RPBE ΔSCF on r2SCAN+rVV10 geometries run on bare Ir(111), C atom (bonded to 3 H and C; one of 3 alike) of intact adsorbed tBuOH, coverage 0.98 per nm² (remark: not checked against measurements) finished: core-level C 1s binding-energy shift (relative to C bonded to 3 H and C in gaseous tBuOH, after adding the adsorbate-free surface's work function) = -0.75 eV
r2SCAN+rVV10 run on vitreous Nb2O5, reaction Nb-O + NH3 → Nb-NH2 + H-O of one molecule with one Nb-O bond, at one 1.86 Å bond picked for a low product, with the attacked Nb bonded to 5 O, and the leaving O to 2 Nb at an angle of 110° to the bond (remark: a learned potential made the glass; other bonds change too; the attacked bond doesn't fully break; counted from a lower form of the glass) finished: transition-state ΔZPE with respect to the free molecule and the bare glass = 0.00 eV, change in zero-point energy on reaction (from the free molecule and the empty glass) = 0.10 eV
HSE06 (relaxed in HSE06) run on O at an interstitial site in amorphous In-Ga-Zn oxide (In:Ga:Zn = 5:1:3 at. ratio), at a site where it rests at charge 0 as a peroxide ion, with O bonded to Zn at 2.03 Å, In at 2.18 Å, In at 2.65 Å, and O bonded to In at 2.10 Å, In at 2.16 Å (remark: a learned potential made the glass; not checked against measurements, and a related check on crystals missed; one site in one model) finished: (1−/0) CTL below the CBM = 0.55 eV
r2SCAN+rVV10 run on SiH(NMe2)3 adsorbed on GaN(0001), with NH2 on three in four of the top Ga atoms and NH3 on the rest, coverage 0.95 per nm², intact (remark: the slab has an unscreened polarization field) finished: shortest non-bonded adsorbate H to surface H distance = 2.06 Å
r2SCAN+rVV10 run on fluorinated wurtzite ZnO(0001) with 5.6 F per nm² in bridging sites, etch step *ZnF + *O + HF(g) + H2O(g) → *ZnF-F + *O-H + H2O(g), where F is shared with Zn and Zn (HF splitting its H-F bond over ZnF and O, with H2O as the proton's relay), at a site with one O that starts bonded to Zn at 1.94, Zn at 2.01, Zn at 2.04 and Zn at 2.05 Å, 1.08 nm² cell (remark: the polar slab has an unscreened field) finished: final-state length of the newly formed Zn–F bond = 2.11 Å, final-state length of the newly formed O–H bond = 0.97 Å
PBEsol on r2SCAN geometries run on monoclinic HfO2(001) between Ti3AlC(001) electrodes, interstitial H (1.8 Å into the monoclinic HfO2(001) from the electrode's outer plane; nearest its centre are H at 0.0 Å, Ti at 2.0 Å and Hf at 2.1 Å) in a stack (remark: atoms' shifts narrowly missed their lab check; one small model of the interface; the stack's own moments are left out) finished: change in initial-state Ti 2p binding energy caused by the defect at one atom 2.0 Å from its centre = 0.11 eV, average initial-state Hf 4f BE shift due to the defect for 2 atoms 2.1 Å from its center = 0.01 eV, change in initial-state O 1s binding energy caused by the defect at one atom 2.4 Å from its centre = 0.27 eV, change in initial-state O 1s binding energy caused by the defect at one atom 2.5 Å from its centre = -0.09 eV, initial-state O 1s core-level shift (CLS) in binding energy due to the defect for a single atom at 2.7 Å from its centre (lower in value of 2 inequivalent sites there) = -0.05 eV, initial-state O 1s BE shift due to the defect for the atom with the higher of 2 distinct values 2.7 Å from its center = 0.07 eV
HSE06 on r2SCAN geometries run on silicon carbide [F-43m], Cu_Si at the Si core of the 90° Shockley partial dislocation, Burgers vector 1/6⟨112⟩, line along ⟨110⟩, glide plane (111), core structure: glide set, with the double-period reconstruction, one defect per 12.3 Å of line (remark: the same calculation in r2SCAN missed its lab check in Si) finished: segregation energy to the dislocation for charge state 0, sign chosen so that positive means attraction = 2.92 eV, segregation energy to the dislocation for charge state +1, sign chosen so that positive means attraction = 3.70 eV, segregation energy to the dislocation for charge state -1, sign chosen so that positive means attraction = 2.64 eV
HSE06 ΔSCF on r2SCAN+rVV10 geometries run on amorphous HfO2 surface at a coverage of 6.7 OH per nm², C atom (in C4H10AlO; bonded to 3 H and C; one of 2 alike) of the adsorbed product of the step O-H* + AlMe2(OiPr) → O-AlMe(OiPr)* + CH4, coverage 0.84 per nm² (remark: its lab check passed, but had no case like this; one small patch, and a learned potential made the glass; the product may have lower forms) finished: binding energy E_b of the carbon 1s level with respect to the vacuum level of the surface without adsorbates (calibrated to one measured line) = 289.72 eV
RPBE//r2SCAN+rVV10 run on initially bare Ge(100), with buckled dimers (p(2×2)), after adsorbing 12.5 S per nm², removal of one surface atom as GeS(g), 1.28 nm² cell (remark: not checked against measurements; a rebuilt layer, which a real surface needn't reach; an upper bound) finished: removal energy at the easiest site found, with any ligands taken from the surface = 1.87 eV
r2SCAN run on GaAs (F-43m) with Sb on 1.56% of the As sites (3.4×10²⁰ cm⁻³), periodic array of neutral dopants, at the undoped r2SCAN lattice, no spin-orbit coupling (remark: not checked against measurements) finished: number of itinerant carriers in the host bands per dopant = 0.00
r2SCAN on HSE06 geometries run on alpha-Al2O3 [R-3c], C on Al's site next to Cl on O's site, charge +1, spin 1/2, about C1 symmetry finished: total spin population on the Al atoms = 0.04 electrons, total spin population on the C atoms = 0.70 electrons, total spin population on the Cl atoms = 0.05 electrons, total spin population on the O atoms = 0.21 electrons
HSE06 ΔSCF on r2SCAN+rVV10 geometries run on bare (010) face of beta-Ga2O3, F atom (bonded to 2 Ga of the surface; one of 3 alike) of reacted NF3 (split into NO (with O from the slab, with no bond to the surface) and 3 × F (on Ga)), coverage 0.73 per nm² (remark: not checked against measurements; the surface is metastable, as it has a lower form; other products may be lower) finished: ΔBE(F 1s) vs. F bonded to N in NF3(g) = -3.72 eV
HISS run on cubic diamond (carbon), O–Be defect pair (O(C)–Be(C)), net spin 1 μB at charge -1 and 0 μB at charge -2 (remark: such values missed their lab check) finished: ΔE_rel at q = -1, initial geometry q = -2 = 0.29 eV, HR factor, q = -1, starting at the q = -2 geometry = 3.8, effective phonon energy ħΩ in charge state -1, along the -1/-2 configuration coordinate = 77 meV, ΔE_rel at q = -2, initial geometry q = -1 = 0.26 eV, HR factor, q = -2, starting at the q = -1 geometry = 3.7, effective phonon energy ħΩ in charge state -2, along the -1/-2 configuration coordinate = 72 meV
rev-vdW-DF2 run on single yttrium adatom on a bare InP(110) surface (remark: the same calculation in r2SCAN+rVV10 missed its lab check on metal adatoms; the adatom is metastable, as it's lower once it enters or rearranges the surface; it lies within the top layers, so is no ordinary adatom) finished: adsorption energy relative to the free atom (negative = bound) = -4.689 eV
HSE06 run on gallium(III) phosphide, vacancy–Si defect pair (V(Ga)–Si(Ga)), charge -1, spin 1/2, about C1 symmetry, nucleus: Si with 4 P at 2.22 to 2.30 Å, part of the defect, 4.54 Å from the atom with the most spin finished: ∫(ρ↑ − ρ↓) dV over the atom's Voronoi cell = 0.000 electrons
r2SCAN+rVV10 run on Ru(0001) + 1/4 ML O (hcp hollows, 2×2), band of the antisymmetric C-H stretch of CH3 bonded to N (the higher in wavenumber of 2 such; 9 modes per cell) at the reacting site after the step Ti(NMe2)4 → Ti(NMe2)3* + NMe2*, 1.0 nm² cell (remark: such values missed their lab check in r2SCAN+rVV10; the product may have lower forms) finished: intensity-weighted ⟨ν̃_harm⟩ = 3024 1/cm, anharmonic frequency (Morse estimate) = 2892 1/cm, harmonic frequency with H replaced by D = 2239 1/cm
r2SCAN run on amorphous 3:2:1 indium-gallium-zinc oxide, O atom (bonded to 2 In and 2 Ga; 2.79 Å from the defect) at interstitial H (charge +1; as a hydroxyl; nearest metals Ga at 2.4 Å, In at 2.6 Å, Ga at 2.7 Å, Ga at 2.7 Å and In at 3.2 Å) (remark: not checked against measurements; a learned potential made the glass; without the cell's charged background, about 0.2 eV higher per unit of positive charge; with the core hole its sign may differ) finished: initial-state chemical shift of the O 1s binding energy from its mean in the defect-free film = 0.40 eV, initial-state O 1s core-level binding energy shift relative to the same atom in the defect-free structure = 0.06 eV
PBEsol run on saturated AlN(10-10) with one Al–NH2 bond per topmost Al and one N–H bond per topmost N, band of the C-C stretch of CH3 bonded to C (mixed with the N-C stretch of CH2 bonded to C and N; rock of CH3 bonded to C; the lower in wavenumber of 2 such; 3 modes per cell) at the reacting site after the step N-H* + Hf(NEtMe)4 → N-Hf(NEtMe)3* + HNEtMe, 0.9 nm² cell (remark: not checked against measurements; the product may have lower forms; rough, from few k-points) finished: sum of the two in-plane components of the infrared intensity per cell = 190 km/mol
ωB97X-D3(BJ) run on transition structure for the gas-phase insertion reaction between RhCl3 and GeH2 to give Rh(GeH2Cl)Cl2, singlet path, step 2 of 2 finished: magnitude of the imaginary wavenumber = 44 1/cm, net charge of the first reactant fragment from Hirshfeld population analysis = -0.23 e
rev-vdW-DF2//r2SCAN+rVV10 run on InF3 (01-12) surface, ligand transfer F* + Si(CH3)3(NMe2) → NMe2* + SiF(CH3)3, which hands NMe2 to a top In atom (originally bonded to 6 F), 1.17 nm² cell (remark: r2SCAN+rVV10 missed its lab check on barriers; a lower path may exist; includes a rearrangement after desorption) finished: highest overall barrier between any state and a later state, with the desorption step counted = 0.81 eV
rev-vdW-DF2 run on reaction Zr(MeCp)2* → Zr(MeCp)* + (MeCp)* on Al-terminated D023-ZrAl3(110) (remark: this method missed its lab check) finished: E_a from the adsorbed reactant = 0.76 eV
harmonic transition-state theory on r2SCAN+rVV10//rev-vdW-DF2 run on the reaction Pt(CH3)3(Cp)* → Pt(CH2)(CH3)2(Cp)* + H* on Si-terminated PtSi(011) (axes b < a < c) precovered with 17.7 Pt per nm², 1.58 nm² cell (remark: the same calculation in rev-vdW-DF2 missed its lab check on clean surfaces' barriers; an adsorbed state may be short-lived; the barrier may be far too high, as the path may not begin at the reactant's lowest pose; may be too fast, as any rise to the separated fragments isn't counted) finished: base-10 logarithm of the forward reaction rate constant in s⁻¹ at 200 °C = 8.0, base-10 logarithm of the forward reaction rate constant in s⁻¹ at 300 °C = 8.9, base-10 logarithm of the forward reaction rate constant in s⁻¹ at 400 °C = 9.6
r2SCAN+rVV10 run on a shorted capacitor of wurtzite Al0.67Sc0.33N (0001) between Pt(111) electrodes, 8 cation planes thick, ordered alloy with zigzag chains of the rarer cation, fcc Pt strained to fit the film, abrupt single-domain model, with Mo in place of the metal of the electrode's first plane at its top interface, polarized away from the top interface, at the interface that the polarization points toward (remark: not checked against measurements; an electrode reconstructed) finished: areal density of Al(film)–Pt(electrode) contacts = 10.9 per nm², minimum Al(film)–Pt(electrode) interatomic distance d_min = 2.51 Å, ⟨d⟩ of Al(film)–Pt(electrode) contacts = 2.71 Å, areal density of Sc(film)–Pt(electrode) contacts = 14.5 per nm², minimum Sc(film)–Pt(electrode) interatomic distance d_min = 2.70 Å, ⟨d⟩ of Sc(film)–Pt(electrode) contacts = 3.11 Å
r2SCAN+rVV10 run on zinc-blende-type AlN alloyed with Fe at a cation fraction of 4.17%, stress-free, one quasi-random Al46Fe2N48 cell finished: Bader charge of Al (average) = 2.49 e, Bader charge of Fe (average) = 1.50 e, Bader charge of N (average) = -2.45 e
r2SCAN-D4//rev-vdW-DF2 run on solid Mn(C5H4tBu)2, molecular crystal, space group P21/c, 2 formula units per primitive cell (remark: the same calculation in rev-vdW-DF2 missed its lab check on differences between like compounds; melting and decomposition are ignored; this method overstates metal-organics' vapor pressures, on average over tenfold) finished: log₁₀(P_sat/Pa) at 25 °C = 1.1, log₁₀(P_sat/Pa) at 50 °C = 2.4, log₁₀(P_sat/Pa) at 100 °C = 4.3, log₁₀(P_sat/Pa) at 150 °C = 5.8, sublimation point at 1 Torr = 318 K
r2SCAN run on (Ga, Lu) co-doped layered hexagonal AlN with 16.7% Ga and 16.7% Lu on the cation sites, layers held flat, stress-free, one quasi-random Al32Ga8Lu8N48 cell (remark: not checked against measurements) finished: a = 3.397 Å, c-axis lattice parameter = 4.379 Å
RPBE run on Co diffusion along the Σ3(111)[1-10] symmetric tilt GB in fcc Cu (remark: the same calculation in r2SCAN missed its lab check) finished: activation energy for diffusion along [1-10] (including any defect formation energy) = 1.85 eV, activation energy for diffusion along [11-2] (including any defect formation energy) = 1.85 eV, activation energy difference relative to bulk diffusion, along the easiest direction = 0.01 eV, ΔQ + E_seg for the direction of lowest activation energy, with ΔQ = Q_gb − Q_bulk = 0.01 eV
optB88-vdW on rev-vdW-DF2 geometries run on unmodified palladium (111), ordered monolayer of the amine C12H27N (R-NH2 → RNH2*, R = dodecyl) (remark: this kind of calculation missed its lab check; r2SCAN+rVV10's magnetism here may be an artefact) finished: SAM packing density with the lowest energy per adsorbate (3.81 vs 4.36 vs 5.09) = 3.81 molecules/nm²
r2SCAN run on gallium(III) arsenide [F-43m], N substituting for As at the As-core 60° perfect dislocation, Burgers vector 1/2⟨110⟩, line along ⟨110⟩, glide plane (111), core structure: glide set, with a 5/7 ring and a single period, one defect per 16.0 Å of line (remark: this method missed its lab check in Si) finished: defect–dislocation interaction energy, attraction counted as positive, Fermi energy 0.16 eV above the valence band edge = 1.12 eV, defect–dislocation interaction energy, attraction counted as positive, Fermi energy 0.72 eV above the valence band edge = 1.12 eV
r2SCAN+rVV10 run on vitreous LaAlO3, reaction Al-O + CH3OH → Al-OCH3 + H-O of one molecule with one Al-O bond, at one 1.72 Å bond picked as typical, with the attacked Al bonded to 4 O, and the leaving O to 1 Al and 2 La at angles of 127° and 127° to the bond, before the molecule comes (remark: a learned potential made the glass) finished: Bader effective charge of the Al being attacked = 2.47 e, Bader effective charge of the departing O atom = -1.54 e
PBEsol run on α-cristobalite SiO2(101) surface with 4.9 single silanol groups per nm², band of the O-H stretch of OH bonded to Hf (the 2nd highest in wavenumber of 3 such; one mode per cell) at the reacting site before the step Hf-O-H* + TiCl4 → Hf-O-TiCl3* + HCl (earlier: HfCl4 binds at O-H and loses Cl as HCl, then H2O replaces the grafted group's Cl with OH, releasing HCl (three times)), 1.6 nm² cell (remark: such values missed their lab check in r2SCAN+rVV10) finished: harmonic normal-mode frequency = 3752 1/cm
PBEsol ΔSCF on r2SCAN+rVV10 geometries run on zinc-blende ZnS(110) with as many H2S as top-layer Zn, one in three dissociated to SH and H, S atom (in C2H6S; bonded to H and C, and to Zn of the surface; donating an H bond to S) of reacted EtSH (bonded to the surface, from which H2S came loose), coverage 0.82 per nm² (remark: its lab check passed, but had no case like this; the surface is metastable, as it has a lower form; other products may be lower) finished: binding energy E_b of the sulfur 2p3/2 level with respect to the vacuum level of the surface without adsorbates (calibrated to one measured line) = 168.25 eV, ΔE_B(S 2p3/2) relative to the substrate line = 1.78 eV